First-principles data

tetrabasic lead sulfate (Pb5O4(SO4)), H_i center, at the allowed chemical potentials that minimize its formation energy by r2SCAN with HSE06 band edges (remark: further charges may be stable) -> formation energy with Fermi level in mid gap 0.24 eV
TlSe-type InGaTe2, Vac_In^× center, in the indium-rich limit by r2SCAN+rVV10 (remark: Another defect let the crystal relax to a form that is 18 meV per atom lower, so the crystal is unstable at 0 K, and these numbers are for the undistorted form) -> unrelaxed formation energy 0.48 eV
tetragonal Zr2NbPd (P4/mmm), (0 0 1) surface plane, outermost layer half a plane of Pd, subsurface Zr by r²SCAN -> work function 4.07 eV
rhombohedral MgNi4O8 (R-3m), (10-14) surface plane, outermost layer half a plane of Ni, subsurface 2 O, from the bulk band edges by r2SCAN+U -> ionization potential 6.80 eV
CuPt-ordered In2AsP (R3m), As_In center, position 3a, x/a = 0, y/b = 0, z/c = 0 by HSE06 (remark: further charges may be stable) -> transition level above valence band (+2/+1) 0.59 eV, transition level below conduction band (+2/+1) 0.24 eV
Cu3Ga3SiSe8 (P-4), P on Si's site by r2SCAN with HSE06 band edges -> transition level above valence band (+1/0) 1.14 eV, transition level below conduction band (+1/0) 0.84 eV, transition level above valence band (0/-1) 1.25 eV, transition level below conduction band (0/-1) 0.74 eV
ZB GaAs, O_As center by r²SCAN -> metastable transition level above valence band (+1/0) 0.76 eV
trigonal Ce2GeAt2 (P-3m1) by r2SCAN+rVV10 -> exfoliation energy 14.2 meV/Å², exfoliation energy 48 meV/atom, exfoliation energy from a better stacking 14.6 meV/Å²
Fe5Ga3 (Cmmm), (221) surface, ending in Fe5Ga3 over Fe5Ga3 by r²SCAN -> work function 4.65 eV
hexagonal Ba3NiRu2O9 (P6_3/mmc), (0001) surface plane, outermost layer half a plane of Ni, subsurface BaO3 by r2SCAN+U -> surface energy 1.03 J/m²
tetragonal YPd2Ge2 (I4/mmm), Vac_Pd^× center, in the palladium-rich limit by r²SCAN -> unrelaxed formation energy 1.50 eV, change of net moment 0.0 μB
CoBe5 (F-43m), (100) surface, ending in half a plane of Be over 2 Be by r²SCAN -> mean surface energy 2.62 J/m², mean tensile surface stress averaged over directions -0.7 N/m